| formula | system | theory | remark | change in ionisation energy from the bare film (from the bulk band edge, mean of both faces) [eV] |
|---|---|---|---|---|
| substrate-free HfO2 film 8 cation layers thick, cut parallel to the (112) plane of the tetragonal P42/nmc crystal | Miller indices referred to a 3.6 × 3.6 × 5.2 Å cell, NH substituted for O, 1 per 36 Å² surface cell on each side | one-shot HSE06 on r²SCAN+rVV10 orbitals and geometries | not checked against measurements; the bare film is only metastable; it may have no barrier to the lower form; sensitive to the arrangement of H; only metastable | 0.26 |
| antipolar Pbca Hf0.5Zr0.5O2 (100) slab in vacuum (6 cation layers) | indices based on a 10.0 × 5.2 × 5.1 Å unit cell, layered Hf/Zr ordering, 2 adsorbed H2O per face, 27 Å² surface cell | HSE06 on r²SCAN+rVV10 geometries | not checked against measurements; the bare film is only metastable; sensitive to the arrangement of H | -0.45 |
| substrate-free ZrO2 film 6 cation layers thick, cut parallel to the (001) plane of the tetragonal P42/nmc crystal | indexing cell 3.6 Å × 3.6 Å × 5.2 Å, HCl uptake of 2 per 26 Å² per side | HSE06 on r²SCAN+rVV10 geometries | not checked against measurements; the bare film is only metastable; sensitive to the arrangement of H | 1.13 |